According to vdW-DF2, CoHfB$_{3}$ in Cmcm, No. 63 has an average DOS within approximately ±0.4 eV of the Fermi level of 0.301 states/eV per atom. According to r2SCAN, AuAgPdSe in C2/m, No. 12 (2/2 superlattice) has an average DOS within approximately ±0.4 eV of the Fermi level of 0.258 states/eV per atom. According to MS2, 1T-PtSe2 in P-3m1 has an average DOS within approximately ±0.4 eV of the Fermi level of 0.214 states/eV per atom. At the HSE06 level, Al$_{2}$PtNiZr$_{8}$ in P422, No. 89 shows an average DOS within approximately ±0.4 eV of the Fermi level of 0.956 states/eV per atom. At the BLYP level, WAl5 in P6322 shows an average DOS within approximately ±0.4 eV of the Fermi level of 0.194 states/eV per atom. At the AM05 level, WV2Re2Al in Pm (2 + 2 superlattice) shows an average DOS within approximately ±0.4 eV of the Fermi level of 0.612 states/eV per atom. According to BEEF-vdW, Zr$_{2}$HfN in Cmc2$_{1}$, No. 36 has an average DOS within approximately ±0.4 eV of the Fermi level of 0.686 states/eV per atom. At the MS1 level, RhV in Cmmm, No. 65 shows an average DOS within approximately ±0.4 eV of the Fermi level of 0.683 states/eV per atom. At the SCAN+rVV10 level, MnTaO$_{2}$F$_{4}$ in P4/mmm, No. 123 (1/1 superlattice) shows an average DOS within approximately ±0.4 eV of the Fermi level of 0.107 states/eV per atom, a near-E$_{F}$ spin polarization of 44.79 % and a max. atomic spin moment m$_{s}$ of 3.600 μB. At the OFR2 level, Ni$_{2}$SrBaS$_{6}$ in P-3m1, No. 164 (2/2 superlattice) shows an average DOS within approximately ±0.4 eV of the Fermi level of 0.433 states/eV per atom. According to MS2, Ga$_{2}$Ti$_{4}$GeC in P-3m1, No. 164 (1/1 superlattice) has an average DOS within approximately ±0.4 eV of the Fermi level of 0.621 states/eV per atom. According to r2SCAN, Gd2BiO2 in I4/mmm has an average DOS within approximately ±0.4 eV of the Fermi level of 0.128 states/eV per atom, a near-E$_{F}$ spin polarization of -3.29 % and a max. atomic spin moment m$_{s}$ of 6.914 μB. According to PBEsol, Cu$_{2}$V$_{5}$Ta$_{5}$ in Pmma, No. 51 (2/2 superlattice) has an average DOS within approximately ±0.4 eV of the Fermi level of 1.147 states/eV per atom. According to TM, W$_{4}$TiHfN$_{2}$ in P2$_{1}$/m, No. 11 (2/2 superlattice) has an average DOS within approximately ±0.4 eV of the Fermi level of 0.566 states/eV per atom. According to WC, CuRu$_{2}$Hf in P4/mmm, No. 123 has an average DOS within approximately ±0.4 eV of the Fermi level of 1.068 states/eV per atom. According to GAM, RuPd$_{5}$ in Cmmm, No. 65 has an average DOS within approximately ±0.4 eV of the Fermi level of 1.753 states/eV per atom. At the LDA level, MnVTa$_{2}$ in P4/mmm, No. 123 shows an average DOS within approximately ±0.4 eV of the Fermi level of 0.918 states/eV per atom. According to SCAN+rVV10, YPt2Ge in P63/mmc has an average DOS within approximately ±0.4 eV of the Fermi level of 0.388 states/eV per atom. At the PBEsol level, Cu$_{3}$C in R-3c, No. 167 shows an average DOS within approximately ±0.4 eV of the Fermi level of 0.494 states/eV per atom. According to revTPSS, CdTeSe$_{2}$ in C2/m, No. 12 has an average DOS within approximately ±0.4 eV of the Fermi level of 0.160 states/eV per atom. According to r2SCAN, MgAgY$_{2}$ in Fm-3m, No. 225 has an average DOS within approximately ±0.4 eV of the Fermi level of 0.921 states/eV per atom. At the r2SCAN level, Nd$_2$InAl intermetallic in P4/mmm, tetragonal shows an average DOS within approximately ±0.4 eV of the Fermi level of 1.213 states/eV per atom, a near-E$_{F}$ spin polarization of 51.26 % and a max. atomic spin moment m$_{s}$ of 3.383 μB. According to r2SCAN, NbSeS in P3m1, No. 156 (1/1 superlattice) has an average DOS within approximately ±0.4 eV of the Fermi level of 0.532 states/eV per atom. At the r2SCAN level, AuAgPt$_{6}$ in P4/mmm, No. 123 (2/2 superlattice) shows an average DOS within approximately ±0.4 eV of the Fermi level of 0.895 states/eV per atom.